formula & space group & case & experiment & method & result \\
\hline
monoclinic Sr₂CuP₂O₈ & C2/m & (0 0 1) face & - & DFT-r2SCAN & E_surf 0.43 J m⁻² \\
tetragonal SnZnAg₂S₄ & I4̄ & neutral Ag vacancy defect (Vac_Ag) & - & DFT-r2SCAN & change in net spin moment caused by a single vacancy 0.00 Bohr magnetons \\
delta′-NbN & P6₃/mmc & (202̄1) face & NbN (phase not stated): work function = 3.92 eV & DFT-PBEsol & electron work function 3.73 eV \\
orthorhombic Pt₃TiSc₂ & Immm & - & - & r²SCAN+rVV10 & mass density 11.52 g/cm^3; E_hull (compound itself excluded from the hull) -7 meV per atom; atomisation energy per atom 6.49 eV/atom; density of states at the Fermi energy 0.44 per eV per atom \\
orthorhombic Ti₄ZnCa₂₃O₃₂ & Cmmm & - & - & r²SCANh & calculated VBM–CBM gap 4.78 eV \\
orthorhombic BiTi₂Zr & Cmcm & (1 3 0) face & - & DFT-r2SCAN & E_surf 1.19 J m⁻² \\
K2SnSb2Se6 & P-3 & - & - & DFT-HSE06 & calculated VBM–CBM gap 1.23 eV \\
chalcopyrite In₀.₅Al₀.₅As & I4̄2d & - & - & DFT-HSE06 & calculated direct gap Eg^dir 1.57 eV; calculated band gap including spin-orbit coupling 1.47 eV \\